| crystal | space group | system | method | remark | result |
|---|---|---|---|---|---|
| gas-phase dissociative ionization e⁻ + SnCl3(hfac) → SnCl2(hfac) + Cl⁺ + 2 e⁻ | - | hfac: hexafluoroacetylacetonato | B2GP-PLYP-D3(BJ)//ωB97X-D3(BJ) | not checked against measurements | thermodynamic threshold (T = 0 K) 16.24 eV |
| Ni(tmeda)Cl2 adsorbed on Al-terminated NiAl(100) | - | tmeda: tetramethylethylenediamine | rev-vdW-DF2 | some starts fell apart, so it may be short-lived | r_max(Ni–Cl), adsorbate-internal bonds 2.64 Å |
| a-InGaZnO (In:Ga:Zn = 2:3:1) | - | O atom (bonded to 2 In and 1 Ga; 2.01 Å from the defect) at interstitial H (charge +1; as a hydroxyl; nearest metals Ga at 2.3 Å, Ga at 2.6 Å, In at 2.6 Å, In at 3.0 Å and Ga at 3.0 Å) | r²SCAN | such values missed their lab check; a learned potential made the glass | NQCC C_Q for ¹⁷O 5.29 MHz; ηQ 0.29 |
| bare GaAs(110) | - | C atom (bonded to H, 2 C and Co; one of 5 alike) of intact adsorbed CoCp(CO)2, coverage 0.74 per nm² | r2SCAN on r2SCAN+rVV10 geometries | less sure, as electrons probably drifted into a level that the hole pulls down | Bader atomic charge q(C) in the core-hole final state, hole charge counted -1.21 e; Bader electrons gained by the adsorbate upon core-hole creation (overestimates the charge transfer) 0.28 |
| bare tetragonal W2N(001), of the β-Mo2N type | - | ordered monolayer of the phosphonic acid C6H7O3P (R-PO(OH)2 → RPO3H* + ½ H2, R = phenyl), 3.64 molecules per nm², 2 per cell | optB88-vdW on rev-vdW-DF2 geometries | this kind of calculation missed its lab check; such changes were mostly too negative; noisy by about 0.05 eV | WF shift vs. uncoated substrate -1.64 eV |
| Pt(111)/w-AlN(0001)/Pt(111) capacitor in short circuit | - | 8 cation planes thick, fcc Pt strained to fit the film, abrupt single-domain model, with 1/3 N removed and 1/3 O added for each outermost cation at its top interface, polarized away from the top interface, planes counted from the interface that the polarization points away from | r2SCAN+rVV10 | not checked against measurements; an electrode reconstructed | avg. cation Bader charge, cation plane no. 1 2.41 e; avg. cation Bader charge, cation plane no. 2 2.40 e; avg. cation Bader charge, cation plane no. 3 2.40 e; avg. cation Bader charge, cation plane no. 4 2.40 e; avg. cation Bader charge, cation plane no. 5 2.40 e; avg. cation Bader charge, cation plane no. 6 2.40 e |
| monoclinic gallium oxide | - | Br_{O}, O site with 3 Ga ligands, mean bond length 1.91 Å, net spin moment 0 μB when the charge is +3 and 1 μB when it is +2 | DD-r2SCAN | one charge is never the lowest (negative U) | configuration-coordinate difference ΔQ between the q = +3 and q = +2 equilibrium geometries 6.11 amu^½ Å; maximum atomic displacement between charge states +3 and +2 0.69 Å |
| amorphous gallium zinc oxide with an atomic Ga:Zn ratio of 2:1 | - | Zn atom (bonded to 4 O and 1 H; to 4 O without the defect; 2.19 Å from the defect) at an O vacancy with one H 2.3 Å away (charge -1; as H on metal; the missing O was bonded to 2 Ga and 1 Zn; the metals nearest to the vacant site are Zn at 1.2 Å, Ga at 1.7 Å, Ga at 2.5 Å, Ga at 3.0 Å and Ga at 3.1 Å) | r²SCAN | not checked against measurements; a learned potential made the glass; metals trap two of the electrons; without the cell's charged background, about 0.2 eV higher per unit of positive charge; with the core hole its sign may differ | initial-state Zn 1s core-level binding energy shift relative to the Zn average in the defect-free film 0.34 eV; defect-induced initial-state shift in the Zn 1s binding energy of the same atom 0.19 eV |
| gaseous MoOCl(OtBu) | - | name: (tert-butoxo)chlorooxomolybdenum | binary-encounter-Bethe (BEB) theory on G0W0 levels//ωB97X-D3(BJ) | not checked against measurements | maximum total ionisation cross section by electron impact 22.7 Å²; electron ionization (EI) cross-section peak energy 78 eV |
| HF2⁻-mediated Si–Ge bond scission in the SiGe model cluster SiH2(GeH3)-GeH3 in water | - | associative pathway, 4 additional explicit waters, etchant concentration 1 mol/L | ωB97M-V/SMD//B3LYP-D4 | this method missed its lab check | product-complex free energy at 25 °C, referenced to the free reactants -52.6 kJ/mol |
| substrate-free Hf0.5Zr0.5O2 film with a thickness of 6 cation layers, cut parallel to the (001) plane of the polar Pca21 crystal | - | polar axis ∥ c, alternating Hf/Zr planes, 3 H2O added per face per 26 Å², +/− faces from as-cut P | r2SCAN+rVV10 | not checked against measurements; the film left that phase as it relaxed, and what it became depends on the search | interlayer spacing between cation layers 3 and 4 (numbered from the positively polarized surface) 2.812 Å |
| a single Fe adatom on bare TaC(100) | - | - | r2SCAN+rVV10 | - | nearest C neighbor distance at the minimum-energy binding site 1.85 Å; adatom height at the lowest-energy site, relative to the outermost atom of the clean surface 1.74 Å; Bader charge in the ground-state adsorption site 0.07 e; unsigned Hirshfeld spin moment of the adatom in its ground-state adsorption site 3.29 Bohr magnetons |
| a-InGaZnO (In:Ga:Zn = 1:4:1) | - | O atom (bonded to 3 Ga; 3.74 Å from the defect) at an O vacancy (charge 0; the missing O was bonded to 3 In and 1 Ga; nearest metals Ga at 1.6 Å, In at 1.8 Å, In at 2.6 Å, In at 2.7 Å and Ga at 3.2 Å) | r²SCAN | such values missed their lab check; a learned potential made the glass | NQCC C_Q for ¹⁷O 4.09 MHz; ηQ 0.57 |
| Al2SbAs | P-4m2, #115 | Sc_{Al}, atomically ordered alloy | r2SCAN+rVV10 | - | Bader charge of the Sc atom in charge state 0 1.63 e |
| the reaction RhCp(CO)2* → Rh(CO)2* + (Cp)* on Rh(111) precovered with 7.6 CO per nm² | - | 1.57 nm² cell | optB88-vdW//rev-vdW-DF2 | the same calculation in rev-vdW-DF2 missed its lab check on clean surfaces' barriers; DFT didn't follow the whole path | ETS − EIS, with the adsorbed reactant as initial state 1.61 eV; ETS relative to the gas-phase reactant -1.30 eV |
| a free-standing (001) film of 6 cation layers cut from tetragonal (P42/nmc) ZrO2 | - | indexed on a 3.6 × 3.6 × 5.2 Å cell, with 2 HF taken up on each face per 26 Å² cell | r2SCAN+rVV10 | not checked against measurements; the bare film is only metastable; it may have no barrier to the lower form; only metastable | binding energy per adsorbed HF relative to the pristine film (negative for favorable binding) -1.763 eV |
| pristine (0001) facet of β-phase Si3N4 | - | surface N atom (bonded to 2 Si, and to C of the adsorbate; 0.3 Å below the adsorbate-free surface's top heavy atom) beside reacted Pt(MeCp)Me3 (split into C9H15Pt (on N and Si) and H (on N)), surface concentration Γ = 0.67 nm⁻² | PBEsol ΔSCF on r2SCAN+rVV10 geometries | its lab check passed, but had no case like this; the surface is metastable, as it has a lower form; other products may be lower | N 1s core ionization energy (relative to the vacuum level of the surface with no adsorbate, calibrated using one experimental peak) 403.43 eV; N 1s relative binding energy (substrate line set to zero) 0.62 eV |
| surface dissociation step CCHCHC(ad) → 2 CHC(ad) on iridium(100) | - | - | harmonic transition-state theory on r2SCAN+rVV10//rev-vdW-DF2 | the same calculation in rev-vdW-DF2 missed its lab check on barriers | decadic logarithm of the forward rate coefficient in s⁻¹ at 200 °C -0.5; decadic logarithm of the forward rate coefficient in s⁻¹ at 300 °C 1.9; decadic logarithm of the forward rate coefficient in s⁻¹ at 400 °C 3.6; log10 of the reverse rate constant in s⁻¹ at 300 °C, per site at unit coverages -2.2 |
| vacancy-compensated Pbcn-HfO2 containing 3.12 at.% Al and 3.12 at.% Y on a cation basis with 1.56% of its O sites empty | - | fully relaxed Hf30AlYO63 supercell, one special quasi-random structure | r2SCAN+rVV10 | not checked against measurements | calculated energy band gap (counting any defect levels) 4.5 eV |
| reaction Ru(CO)4* → Ru(CO)3* + CO* on Al-terminated RuAl(100) precovered with 1.9 CH3CH(CH2)CH3 per nm² | - | cell cross-section 1.07 nm^2 | harmonic transition-state theory on RPBE//rev-vdW-DF2 | an adsorbed state may be short-lived; it may split as it lands; may be too fast, as any rise to the separated fragments isn't counted | decadic logarithm of the forward rate coefficient in s⁻¹ at 200 °C 12.1; decadic logarithm of the forward rate coefficient in s⁻¹ at 300 °C 12.2; decadic logarithm of the forward rate coefficient in s⁻¹ at 400 °C 12.2 |
| aqueous cleavage of the Si-N bond of Si(OSi(OH)3)(OH)2-NHSiH3 (a cluster model of nitride with silica on it) by F⁻ with NH4⁺ | - | explicit solvation by 3 extra waters, 1 molar etchant in preassociated form, associative channel | r2SCAN-D4/SMD//B3LYP-D4 | this method missed its lab check | relative Gibbs energy of the pre-reactive complex (25 °C, separated reactants as zero) -7.4 kJ/mol; G(TS1) − G(separated reactants) for Si–F formation at 25 °C 34.4 kJ/mol; Gibbs free energy of the first intermediate (adduct) relative to the separated reactants at 25 °C 7.2 kJ/mol; ΔG(separated reactants → TS2) at 25 °C (H transfer) 25.5 kJ/mol; relative free energy at 25 °C of the adduct formed as the second intermediate, with the sum of the isolated reactants set to zero 2.7 kJ/mol; Gibbs energy ΔG at 25 °C of the third intermediate (an adduct) referenced to infinitely separated reactants 13.7 kJ/mol |
| a-InGaZnO (In:Ga:Zn = 3:2:1) | - | O atom (bonded to 2 In and 1 Ga; 2.59 Å from the defect) at an O vacancy holding one H (charge +1; as H on metal; the missing O was bonded to 1 In, 2 Ga and 1 Zn; nearest metals Ga at 1.9 Å, In at 2.4 Å, Zn at 2.5 Å, Ga at 2.6 Å and Ga at 3.5 Å) | HSE06 on r2SCAN geometries | such values missed their lab check; a learned potential made the glass; the sign means little, as η is near 1 | NQCC C_Q for ¹⁷O 5.56 MHz |
| polar Pca2₁ phase of Hf0.5Zr0.5O2 with 3.12 cat.% Be and compensating vacancies on 1.56% of O sites | - | in-plane lattice fixed to the polar phase's (111) plane at 0% biaxial strain, most stable orientation of this phase, one Zr16Hf15BeO63 special quasirandom structure | GGA-PBEsol | not checked against measurements | shortest cell edge in the pseudocubic setting 5.040 Å; second-longest pseudocubic lattice parameter 5.069 Å; largest pseudocubic lattice parameter 5.238 Å |
| diamond-cubic germanium | - | nearest-neighbor Bi_{Ge}–v_{Ge} pair, at the measured lattice, charge 0, spin 1/2, about Cs symmetry, nucleus: Ge with 4 Ge at 2.45 to 2.46 Å, 4.18 Å from the atom with the most spin, mean of 2 alike | PBEsol on HSE06 geometries | probably depends on the cell's size; sensitive to the k-mesh; rough, as it's sensitive to the k-mesh; the isotropic part lacks core polarization | isotropic ⁷³Ge hyperfine constant -3.10 MHz; b(⁷³Ge) (hyperfine tensor with A∥ = a + 2b) -1.59 MHz |